Computed values

formula, symmetry, case, theory, remark, result
tetragonal perovskite SrRuO3, I4/mcm, uniaxial strain ∥ [001]: +3%, PET-OMat-S (machine-learned potential), -, "energy relative to the unstrained cell 5.774 meV/atom; uniaxial stress, positive in tension 4.769 GPa"
21R-SiC, -, uniaxial strain ∥ [1-100]: +1.5%, MEAM (force field), -, "energy relative to the unstrained cell 2.559 meV/atom; uniaxial stress, positive in tension 5.299 GPa"
InGaAlSb3, P3m1, uniaxial strain ∥ [1-100]: +2.25%, DFT (PBEsol), -, "energy relative to the unstrained cell 3.121 meV/atom; uniaxial stress, positive in tension 1.503 GPa"
H2SeO4, P212121, -0.5% uniaxial strain along [010], MACE-MPA-0+D3(BJ) (machine-learned potential), -, "energy relative to the unstrained cell 0.035 meV/atom; uniaxial stress, positive in tension -0.186 GPa"
CaSrTi2O6, Amm2, ε_biax = -3% in the (001) plane, rigid-ion Morse (force field), doubtful, "energy relative to the unstrained cell 25.39 meV/atom; mean in-plane stress, positive in tension -12.11 GPa"
NiAuSn8, C222, +4.5% uniaxial strain along [001], DFT (PBE), doubtful, energy relative to the unstrained cell 12.62 meV/atom
Ba3ZrTi2O9, Amm2, uniaxial strain ∥ [100]: -1%, PET-MAD-S 1.6 (machine-learned potential), -, "energy relative to the unstrained cell 1.044 meV/atom; uniaxial stress, positive in tension -2.401 GPa"
L1₁-ordered PtCu, -, ε_biax = +1% in the (0001) plane, MEAM (force field), -, "energy relative to the unstrained cell 2.612 meV/atom; mean in-plane stress, positive in tension 2.941 GPa"
NaLiTa2O4, P-3m1, ε_biax = +0.8% in the (0001) plane, PET-OMat-S (machine-learned potential), -, "energy relative to the unstrained cell 2.081 meV/atom; mean in-plane stress, positive in tension 3.951 GPa"
Ni3Sn4, C2/m, ε_biax = -2% in the (100) plane, PET-OMat-S (machine-learned potential), -, "energy relative to the unstrained cell 7.106 meV/atom; mean in-plane stress, positive in tension -3.246 GPa"
Sn4Si4C5Ge3, Pm, "ε_biax = -2.25% in the (100) plane, all other strains zero", PET-OMat-S (machine-learned potential), -, "energy relative to the unstrained cell 13.14 meV/atom; mean in-plane stress, positive in tension -5.640 GPa"
cubic ZrN, -, ε_biax = -1.5% in the (001) plane, PET-MAD-S 1.6 (machine-learned potential), -, "energy relative to the unstrained cell 9.375 meV/atom; mean in-plane stress, positive in tension -8.621 GPa"
SnPtSe4, -, "free-standing 2D crystal, biaxial in-plane strain ε = +0.75%", optB88-vdW, -, "energy relative to the unstrained cell 1.169 meV/atom; mean in-plane stress, positive in tension 0.594 N/m"
Sr2TiSnO6, Fm-3m, ε_biax = -1% in the (001) plane, DFT (PBEsol), -, "energy relative to the unstrained cell 3.150 meV/atom; mean in-plane stress, positive in tension -3.813 GPa"
Mg3FeB8, Cmmm, ε_biax = +1% in the (001) plane, r2SCAN meta-GGA, doubtful, "energy relative to the unstrained cell 2.206 meV/atom; mean in-plane stress, positive in tension 3.963 GPa"
W2MoO9, Cmmm, ε_biax = +1.6% in the (100) plane, MACE-MPA-0 (machine-learned potential), -, "energy relative to the unstrained cell 10.10 meV/atom; mean in-plane stress, positive in tension 6.284 GPa"
SrTiO3, P63/mmc, +2.4% biaxial strain in the (0001) plane, PET-OMAD-S (machine-learned potential), -, "energy relative to the unstrained cell 12.62 meV/atom; mean in-plane stress, positive in tension 6.717 GPa"
Cd5HgSe3Te3, Cm, uniaxial strain ∥ [100]: -0.5%, DFT (PBEsol), -, "energy relative to the unstrained cell 0.107 meV/atom; uniaxial stress, positive in tension -0.169 GPa"
HfZrTi2O8, I-4, ε_biax = +0.5% in the (001) plane, MACE-MPA-0 (machine-learned potential), -, "energy relative to the unstrained cell 0.737 meV/atom; mean in-plane stress, positive in tension 2.107 GPa"
Ba4Ti3O10, Cmce, -2.25% uniaxial strain along [010], rigid-ion Morse (force field), doubtful, "energy relative to the unstrained cell 4.761 meV/atom; uniaxial stress, positive in tension -5.026 GPa"
HfSiO4, Cmmm, "ε_biax = +2.4% in the (001) plane, all other strains zero", PET-MAD-S 1.6 (machine-learned potential), -, "energy relative to the unstrained cell 20.06 meV/atom; mean in-plane stress, positive in tension 12.38 GPa"
As2Se3, -, "free-standing 2D crystal, uniaxially strained by -2.4% along a shortest lattice vector", DFT-LDA, -, "energy relative to the unstrained cell 4.569 meV/atom; uniaxial stress, positive in tension -1.700 N/m"
Ta3NbO10, Pm, ε_biax = -1% in the (001) plane, SevenNet-l3i5 (machine-learned potential), -, "energy relative to the unstrained cell 2.586 meV/atom; mean in-plane stress, positive in tension -2.618 GPa"
TaWC2, P4/mmm, ε_biax = -1.2% in the (001) plane, SevenNet-l3i5 (machine-learned potential), -, "energy relative to the unstrained cell 6.405 meV/atom; mean in-plane stress, positive in tension -8.150 GPa"